DFT-r2SCAN predicts that cubic MgCu4Sb [F-43m] has a modulus of elasticity in shear of 31 GPa and a Young's modulus of 85 GPa.